Simulation summary

When a Zn atom (bonded to 5 O at 1.92 to 2.13 Å) in amorphous InGaZnO<sub>4</sub> cooled from the melt at 270 K/ps (defect-free, quenched sample 3) is calculated with LAK on r²SCAN geometries (remark: such values missed their lab check; a learned potential made the glass), the ⁶⁷Zn NMR quadrupolar coupling parameter C_Q is -24.5 MHz.